Q: What does HSE06 with spin-orbit coupling give for Cu2 Ge1 Hg1 Se2 Te2 [C2]?
A: The excess of the least direct gap over the band gap by HSE06 with spin-orbit coupling is 0.01 eV and the narrowing of HSE06's band gap by spin-orbit coupling is 0.12 eV.

Task: estimate the HSE06 with spin-orbit coupling result for As1 Sb3 Sn2 Zn2 [C2].
Answer: excess of the least direct gap over the band gap by HSE06 with spin-orbit coupling 0.00 eV and narrowing of HSE06's band gap by spin-orbit coupling 0.19 eV

Task: estimate the HSE06 with spin-orbit coupling result for Cd1 Cu2 Ge1 Se1 Te3 [Cm].
Answer: excess of the least direct gap over the band gap by HSE06 with spin-orbit coupling 0.07 eV and narrowing of HSE06's band gap by spin-orbit coupling 0.16 eV

Task: estimate the HSE06 with spin-orbit coupling result for Ag2 Hg1 S1 Se3 Si1 [Cm].
Answer: excess of the least direct gap over the band gap by HSE06 with spin-orbit coupling 0.09 eV and narrowing of HSE06's band gap by spin-orbit coupling 0.02 eV